First-principles data

Compound & Symmetry & Functional & Result \\
\hline
CrB$_{3}$O$_{6}$ & No. 194 & r2SCAN & largest atomic moment 2.37 μB; magnetisation 0.00 T; lead of parallel spins over the best other order -114 meV per magnetic atom \\
Na$_{4}$FeO$_{2}$Cl$_{3}$ & No. 10 & r²SCAN+U & largest atomic moment 3.70 μB; magnetisation 0.00 T; lead of parallel spins over the best other order -124 meV per magnetic atom \\
Fe$_{2}$GeO$_{5}$ & No. 9 & r²SCAN+U & largest atomic moment 3.97 μB; magnetisation 0.00 T; lead of parallel spins over the best other order -126 meV per magnetic atom \\
lanthanum iron silicide La$_{2}$Fe$_{13}$Si$_{4}$ & No. 160 & PBE & largest atomic moment 2.21 μB; magnetisation 1.09 T; size of the spin polarisation at Fermi level 14 %; lead of parallel spins over the best other order 47 meV per magnetic atom \\
Cs9Cr2P4H5 & I4/mmm & r²SCAN+rVV10 & largest atomic moment 1.94 μB; magnetisation 0.00 T; lead of parallel spins over the best other order -180 meV per magnetic atom \\
Fe2Co2N & P4/mmm & r2SCAN & largest atomic moment 2.60 μB; magnetisation 1.95 T; size of the spin polarisation at Fermi level 66 %; lead of parallel spins over the best other order 103 meV per magnetic atom \\
RbTiF4 & Imma & r2SCAN & largest atomic moment 0.68 μB; magnetisation 0.00 T; lead of parallel spins over the best other order -17 meV per magnetic atom \\
Li$_{3}$CrH$_{4}$O & No. 8 & r2SCAN & largest atomic moment 2.07 μB; magnetisation 0.00 T; lead of parallel spins over the best other order -103.1 meV per magnetic atom \\